Formula	Space group	Case	Method	Remark	Substitution energy [eV]
VRh6Al	P4/mmm, #123	Au substituting for Rh (site 2 of 2), 1 in every 24 substituted	PET-OMat-S (machine-learned potential)	-	0.5
Sr2AlNbO6	Fm-3m	Zr substituting for Nb, 1 in 4	MS1	doubtful: it includes the strain energy of another functional's geometry	0.7
ordered Cs2Cd0.5Zn0.5Pb	C2/m, #12	Au substituting for Cd, 1 in every 4 substituted	PET-OMat-S (machine-learned potential)	-	-0.3
Hf2Ti6C5	Cm, #8	Mo substituting for Hf (4-fold site), 1 in every 4 substituted	HSE	-	0.6
2H-NbSe2	P63/mmc	Zr substituting for Nb, 1 in 8	optB88-vdW	doubtful: it includes the strain energy of another functional's geometry	-0.9
ordered Hf0.375Zr0.625N	R-3m, #166	Bi substituting for Zr (site 3 of 3), 1 in every 10 substituted	PET-OMat-S (machine-learned potential)	-	6.9
ordered Sc0.25In0.5Al0.25N	P2/m, #10	S substituting for N (next to 2 Al, 3 In and 1 Sc), 1 in every 16 substituted	HSE	doubtful: it includes the strain energy of another functional's geometry	1.7
MgAl2TiO6	R3, #146	P substituting for O (site 1 of 2), 1 in every 24 substituted	HSE	-	8.9
BaCo2S3	Cmcm	I substituting for S (4-fold site), 1 in 12	r²SCAN+rVV10	doubtful: it includes the strain energy of another functional's geometry	1.5
TaMoIr2	P4/mmm	Mn substituting for Ir, 1 in 16	HSE	doubtful	1.6
indium sulphide	R-3c, #167	Au substituting for In, 1 in every 12 substituted	r²SCAN	-	2.9
Hf2ZrAgN	P2/m, #10	C substituting for N, 1 in every 6 substituted	r²SCAN+SOC	doubtful: it includes the strain energy of another functional's geometry	1.7